Computed values

MgZnSe2 (P-4m2); LAK; theoretical lowest direct band-gap energy E_dir 2.745 eV